Computed values

Calculations on Mg_C in 4H-silicon carbide in P63mc, hexagonal (polytype 4H, Mg relaxed away from the quasi-cubic C position, defect charge +2, 2 unpaired electrons, 1×10²⁰ defects per cm³, phonon scattering by carriers excluded, mean over directions) with HSE06 (partly with r²SCAN force constants) + T-matrix and Boltzmann transport (remark: the same calculation in r2SCAN missed its lab check on dopants that give free carriers; the defect's scattering is probably a little low; leaves out scattering by the defect's spin or reorientation; may not be converged in the phonon mesh; from a small supercell, whose images affect the defect strongly) yield a reduction of the lattice thermal conductivity at 300 K of 65 % and an added thermal resistivity at 300 K of 4.0 m K/kW.